Calculated properties

cuprous oxide [No. 141]; r²SCAN; quadrupole coupling size (O): 5.67 MHz; highest NQR line (O): 1.70 MHz
GaIn$_{2}$La$_{9}$ [No. 123]; r²SCAN; quadrupole coupling size (Ga): 3.62 MHz; highest NQR line (Ga): 1.81 MHz
Bi$_{2}$Ir$_{2}$NbSc [No. 31]; r²SCAN; quadrupole coupling size (Nb): 8.17 MHz; highest NQR line (Nb): 1.29 MHz
Cu2ZnSnS4 [Pmn21]; r²SCAN; quadrupole coupling size (Zn): 0.989 MHz; highest NQR line (Zn): 0.295 MHz; field gradient Vzz (Sn): 1.26 ×10²¹ V/m²; field gradient's asymmetry (Sn): 0.30
NaLa2OsO6 [P21/c]; r²SCAN; quadrupole coupling size (La): 58.2 MHz; highest NQR line (La): 12.4 MHz
triple perovskite barium cobalt niobate; r²SCAN+U; quadrupole coupling size (Nb): 6.13 MHz; highest NQR line (Nb): 1.02 MHz
AlNb$_{14}$Ta [No. 123]; r²SCAN; quadrupole coupling size (Al): 0.265 MHz; highest NQR line (Al): 0.079 MHz
ZnHfGe [No. 129]; r²SCAN; quadrupole coupling size (Zn): 4.93 MHz; highest NQR line (Zn): 1.48 MHz; field gradient Vzz (Ge): 8.57 ×10²¹ V/m²; field gradient's asymmetry (Ge): 0.00; quadrupole coupling size (Ge): 40.6 MHz; highest NQR line (Ge): 6.77 MHz
Mo$_{6}$CaSe$_{8}$ [No. 148]; r²SCAN; quadrupole coupling size (Mo): 1.58 MHz; highest NQR line (Mo): 0.438 MHz
KGdSiTe4 [P21]; r²SCAN+rVV10; quadrupole coupling size (Gd): 185 MHz; highest NQR line (Gd): 94.8 MHz; field gradient Vzz (Si): 0.45 ×10²¹ V/m²; field gradient's asymmetry (Si): 0.98
FeCaBaSe$_{3}$ [No. 63]; r²SCAN+rVV10; quadrupole coupling size (Ca): 0.594 MHz; highest NQR line (Ca): 0.119 MHz; field gradient Vzz (Fe): -10.9 ×10²¹ V/m²; field gradient's asymmetry (Fe): 0.99
Na2Cr2TiS6 [C2/m]; r²SCAN; quadrupole coupling size (Cr): 3.07 MHz; highest NQR line (Cr): 1.55 MHz; field gradient Vzz (Ti): -0.57 ×10²¹ V/m²; field gradient's asymmetry (Ti): 0.16; quadrupole coupling size (Ti): 3.43 MHz; highest NQR line (Ti): 0.732 MHz
CuLuSeS [No. 156]; r²SCAN; quadrupole coupling size (Cu): 9.83 MHz; highest NQR line (Cu): 4.92 MHz; field gradient Vzz (Se): -8.80 ×10²¹ V/m²; field gradient's asymmetry (Se): 0.00; field gradient Vzz (S): 3.01 ×10²¹ V/m²; field gradient's asymmetry (S): 0.00
Pd₂EuAs₂ [I4/mmm]; r²SCAN; quadrupole coupling size (As): 105 MHz; highest NQR line (As): 52.7 MHz
Ga$_{2}$NbTi$_{3}$ [No. 164]; r²SCAN; quadrupole coupling size (Ga): 8.46 MHz; highest NQR line (Ga): 4.23 MHz
AlZn$_{4}$Cu$_{3}$Ca$_{2}$ [No. 115]; r²SCAN; quadrupole coupling size (Al): 3.45 MHz; highest NQR line (Al): 1.03 MHz
ferroelectric potassium dihydrogen phosphate; r²SCAN; quadrupole coupling size (H): 0.130 MHz; highest NQR line (H): 0.102 MHz; field gradient Vzz (P): -4.00 ×10²¹ V/m²; field gradient's asymmetry (P): 0.53
La2ThS5 [Pnma]; r²SCAN; quadrupole coupling size (Th): 1029 MHz; highest NQR line (Th): 290 MHz
La2Cu2Zn [C2/c]; r²SCAN; quadrupole coupling size (Cu): 32.9 MHz; highest NQR line (Cu): 16.5 MHz; field gradient Vzz (Zn): -1.69 ×10²¹ V/m²; field gradient's asymmetry (Zn): 0.18; quadrupole coupling size (Zn): 4.99 MHz; highest NQR line (Zn): 1.49 MHz
CdCaNa$_{2}$F$_{6}$ [No. 14]; r²SCAN; quadrupole coupling size (Ca): 1.51 MHz; highest NQR line (Ca): 0.322 MHz; field gradient Vzz (Cd): 4.10 ×10²¹ V/m²; field gradient's asymmetry (Cd): 0.12
PtPd$_{2}$B [No. 44]; r²SCAN; quadrupole coupling size (B): 0.516 MHz; highest NQR line (B): 0.270 MHz
TaNiPt6 [Fmmm]; r²SCAN; quadrupole coupling size (Ni): 16.7 MHz; highest NQR line (Ni): 8.34 MHz
YAg2InO4 [P-3m1]; r²SCAN; quadrupole coupling size (In): 183 MHz; highest NQR line (In): 30.4 MHz
CdInAsS [R3m]; r²SCAN+rVV10; quadrupole coupling size (S): 2.70 MHz; highest NQR line (S): 1.35 MHz
SnZnZr$_{4}$ [No. 124]; r²SCAN; quadrupole coupling size (Zn): 11.7 MHz; highest NQR line (Zn): 3.52 MHz; field gradient Vzz (Sn): 18.8 ×10²¹ V/m²; field gradient's asymmetry (Sn): 0.00
magnesium antimonide [No. 167]; r²SCAN+rVV10; quadrupole coupling size (Sb): 11.7 MHz; highest NQR line (Sb): 3.52 MHz
Np$_{3}$InRb$_{2}$O$_{12}$ [No. 12]; r²SCAN+U; quadrupole coupling size (In): 55.8 MHz; highest NQR line (In): 9.01 MHz
Sn$_{4}$V$_{6}$Zr [No. 166]; r²SCAN; quadrupole coupling size (V): 6.75 MHz; highest NQR line (V): 1.44 MHz
InTi$_{2}$N MAX phase; r²SCAN; quadrupole coupling size (In): 413 MHz; highest NQR line (In): 68.8 MHz; field gradient Vzz (N): -0.04 ×10²¹ V/m²; field gradient's asymmetry (N): 0.00; quadrupole coupling size (N): 0.021 MHz; highest NQR line (N): 0.016 MHz
InK$_{2}$Sb [No. 57]; r²SCAN+rVV10; quadrupole coupling size (Sb): 256 MHz; highest NQR line (Sb): 75.1 MHz
rhombohedral cesium germanium bromide; r²SCAN+rVV10; quadrupole coupling size (Ge): 14.9 MHz; highest NQR line (Ge): 2.48 MHz; field gradient Vzz (Br): 28.8 ×10²¹ V/m²; field gradient's asymmetry (Br): 0.01; quadrupole coupling size (Br): 215 MHz; highest NQR line (Br): 107 MHz
ThCr2Si2-type BaRu2As2 [I4/mmm]; r²SCAN; quadrupole coupling size (Ru): 48.9 MHz; highest NQR line (Ru): 14.7 MHz; field gradient Vzz (As): -1.92 ×10²¹ V/m²; field gradient's asymmetry (As): 0.00; quadrupole coupling size (As): 14.4 MHz; highest NQR line (As): 7.21 MHz